r2SCAN gives Zn2GaAl (P4/mmm) a nearest-neighbour Ga–Al distance of 2.79 Å and a shortest Zn–Zn distance of 2.79 Å.